First-principles data

We ran GGA-PBEsol on Ti2NbAl2 [Pmn21] and found that its computed Eg is 0.00 eV.
When CsRuO4(O2)Cl [P21] is calculated with r²SCAN, the computed Eg is 0.81 eV.
When MoO3 [P2/c] (spin-restricted) is calculated with r2SCAN+rVV10, the computed Eg is 2.30 eV. In the lab, MoO3 (α, orthorhombic) shows a band gap of 3.0 eV (bulk, approximate value).
When Al3P3N8 [P4332] is calculated with HSE, the computed Eg is 4.59 eV.
When Tl6Se2S [P-3] is calculated with HSE06+D3, the computed Eg is 0.88 eV.
We ran HSE06+D3 on FeReF7 [P-1] and found that its computed Eg is 2.89 eV.
We ran r²SCAN on AuGaGeO5 [Pmma] and found that its computed Eg is 2.00 eV.
We ran r²SCAN on Ti3W4B8 [Imm2] and found that its computed Eg is 0.00 eV.